| crystal | space group | case | theory | result |
|---|---|---|---|---|
| Sn₂Cd₃SeTe₄ | I4mm, #107 | - | PBEsol | density of states within about 0.2 eV of the Fermi energy 0.203 states/eV per atom |
| Mn₂Co₂Al₇ | C2/m, #12 | +2% (001) biaxial strain | MACE-MPA-0 (machine-learned potential) | strain energy 6.700 meV per atom; ⟨σ∥⟩ (tension positive) 3.855 GPa |